* ordered Cd0.5Zn0.5SnO2 (No. 99), fixed MgSn2ZnO4 cell: DFT (LDA) mean electron effective mass 0.37 electron masses
* VCdO3 (No. 63), relaxed from Cmc2_1: MACE-MPA-0 (machine-learned potential) energy relative to the Cmcm structure 0.00 meV/atom
* In3CoNi2 (No. 65): DFT (LDA) volume 16 Å³ per atom
* ordered Mg0.25Hg0.75S0.5Se0.5 (No. 156): PET-OMAD-S (machine-learned potential) lowest optical phonon at the zone centre (negative if imaginary) 16.15 cm⁻¹
* InAuBaAs2 (No. 156), [0001] axis strained uniaxially by +1.5%: MACE-MPA-0 (machine-learned potential) lowest optical phonon at the zone centre (negative if imaginary) 43.49 cm⁻¹
* VIrSr2O6 (No. 87), +3% (110) biaxial strain, out-of-plane dimension fixed: DFT-r2SCAN mean distance to the nearest neighbour 2.074 Å, shortest distance from Ir to its first shell of neighbours 2.035 Å, longest distance from Ir to its first shell of neighbours 2.084 Å
* ordered Mg0.5Zn0.5Ga2O4 (No. 216), fixed MgZnAl4O8 cell: DFT-PBE calculated band gap 3.6 eV [lab value: unstrained Mg0.5Zn0.5Ga2O4 (alloy, spinel, Fd-3m): band gap = 4.75 eV (single crystal)]
* ScBaO2I (No. 63): r2SCAN+D3(BJ) formation energy -3.1 eV per atom
* MoWSi (No. 156): DFT-PBE density of states within about 0.2 eV of the Fermi level 0.772 states/eV per atom, mean Fermi velocity 3.292 10⁵ m/s
* Mg2AsBr (No. 160): PBE+D3(BJ) volume 28 Å³ per atom
* MgGeO2 (No. 62): GLLB-SC mean electron effective mass 0.67 electron masses
* W2TaN3 (No. 8): MACE-MPA-0 (machine-learned potential) shear modulus (Hill average) 157.8 GPa, Young's modulus (Hill average) 418.9 GPa, Poisson's ratio (Hill average) 0.328, longitudinal speed of sound in a polycrystal 6.200 km/s, transverse speed of sound in a polycrystal 3.140 km/s, elastic Debye temperature 483.0 K
* ordered In0.4Ga0.6P0.4As0.6 (No. 8), ε_biax = +1% in the (010) plane: DFT-PBEsol energy relative to the unstrained cell 1.948 meV/atom, mean in-plane stress, positive in tension 1.387 GPa
* InGa2N3 (I-4m2): DFT-PBEsol (remark: without LO-TO splitting) highest zone-center phonon frequency 643 cm⁻¹
* matlockite-type SrFBr, [001]–[110] shear strain: +5.4%: DFT-PBEsol hole mass (harmonic mean over directions) 1.221 m_e, energy relative to the unstrained cell 5.476 meV/atom, shear stress 1.534 GPa
* ordered AlTe0.5Se0.25S0.25 (No. 156): PET-OMat-S+D3(BJ) (machine-learned potential) (remark: without LO-TO splitting) highest zone-center phonon frequency 445 cm⁻¹